First-principles data

[DD-r2SCANH] Cd₃Hg₂ZnS₆ (P3m1), P-for-S substitution (next to 4 Cd), 1 out of 18: theoretical highest occupied to lowest unoccupied eigenvalue gap = 0.000 eV
[HSE06 hybrid DFT] Sr₃Au₂Sn₂Pb₂ (Cm): enthalpy of formation = -0.59 eV atom⁻¹
[DFT (PBEsol)] D03 V₃Al, (110) surface plane, thickness t = 6.4 Å: D(E) averaged from about 0.2 eV below to about 0.2 eV above E_F = 1.193 states/eV per atom
[DFT (PBEsol)] Rh₂ZnB (Cmcm), (110) surface plane, thickness t = 5.6 Å: D(E) averaged from about 0.2 eV below to about 0.2 eV above E_F = 0.517 states/eV per atom
[r2SCAN meta-GGA] Ru₅Ni (R32), Co-for-Ni substitution, 1 out of 4: substitution energy = 0.19 eV
[DFT (PBEsol)] tetragonal VIr, Fe-for-Ir substitution, 1 out of 16: D(E) averaged from about 0.4 eV below to about 0.4 eV above E_F = 1.096 states/eV per atom
[rVV10] Hf₂Ti₂Se₇Te (Pm), isolated sheet, 2L: cleavage energy E_cl = 0.42 J m-2
[BEEF-vdW] β-MoB₂ (R3̄m), Al-for-Mo substitution, 1 out of 8: D(E) averaged from about 0.4 eV below to about 0.4 eV above E_F = 0.246 states/eV per atom
[DFT (PBEsol)] SrAl₄O₇ (C2/c), Zr-for-Al substitution (site 1 of 2), 1 out of 8 (remark: doubtful: differences from other cells or methods may come from unequal k-meshes, smearings or other settings): largest single-site spin moment (m_max) = 0.224 μ_B
[r2SCAN meta-GGA] SrPb₂Ti₃O₉ (Pm), Nb-for-Ti substitution (site 2 of 3), 1 out of 6: a = 5.660 Å, b = 3.935 Å, length of lattice vector c = 9.047 Å, average bond length at the dopant site (5 nearest neighbors) = 1.969 Å, atomic volume change ΔΩ/Ω_0 = 0.402 %
[r2SCAN+D3(BJ)] SrAg₂GaS₄ (I4̄2m) (remark: doubtful: it includes the strain energy of another functional's geometry): enthalpy of formation = -1.02 eV atom⁻¹
[HSE06 hybrid DFT] Sc₂Pd₂Ag (P4/mbm), (100) surface plane, thickness t = 14.7 Å (remark: doubtful: it includes the strain energy of another functional's geometry): surface energy = 1.40 J m-2
[rVV10] Sc₂Bi₃SbTe₉ (Cm): enthalpy of formation = -0.51 eV atom⁻¹
[r2SCAN meta-GGA] Sc₅CoNi₄ (P4/mmm), (110) surface plane, thickness t = 4.4 Å: D(E) averaged from about 0.2 eV below to about 0.2 eV above E_F = 0.853 states/eV per atom, spin polarization near E_F = -16.91 %, largest single-site spin moment (m_max) = 0.832 μ_B
[r2SCAN meta-GGA] Ta₅CdS₁₂ (P31m), intermediate pair: D(E) averaged from about 0.4 eV below to about 0.4 eV above E_F = 0.319 states/eV per atom
[PET-MAD-S 1.6 (machine-learned potential)] TiRu₆Al₅ (Cmmm): bulk modulus K = 198 GPa
[r2SCAN meta-GGA] wurtzite-stannite Ag₂ZnGeS₄, Cd-for-Zn substitution, 1 out of 4: a = 7.525 Å, b = 7.097 Å, length of lattice vector c = 6.540 Å, average bond length at the dopant site (4 nearest neighbors) = 2.542 Å, atomic volume change ΔΩ/Ω_0 = 1.691 %
[DFT (PBEsol)] TiMnCu₄In₂ (P4/mmm), Zr-for-Ti substitution, 1 out of 4: D(E) averaged from about 0.4 eV below to about 0.4 eV above E_F = 0.410 states/eV per atom, spin polarization near E_F = 5.41 %, total spin moment per cell = 15.67 μ_B, largest single-site spin moment (m_max) = 3.696 μ_B
[HSE06 hybrid DFT] Co (P6/mmm), (0001) surface plane, thickness t = 11.2 Å (remark: doubtful: the run may have ended in a false, metastable or unconverged electronic or spin state): total magnetic moment per atom = 1.91 Bohr magnetons per atom
[HSE03] GdTe₃ (Cmcm): largest single-site spin moment (m_max) = 7.097 μ_B
[HSE06 hybrid DFT] NpRh₃ (R3̄m): theoretical band gap = 0.00 eV; vs observed: NpRh3 (Pm-3m): band gap = 0 eV (a metal, no gap)
[DFT (PBEsol)] AuCuF6 (R-3): volume per atom = 13.9 A^3/atom
[optB88-vdW] PdCuSn₄ (Fmmm), neutral Sn antisite on the Pd site, 24-atom simulation cell, with respect to the elemental phases (remark: doubtful: it includes the strain energy of another functional's geometry): defect formation energy = 2.40 eV
[rVV10] ZrPt₂S₆ (C2/m): lowest optical phonon frequency at Γ (imaginary shown as negative) = -50.74 1/cm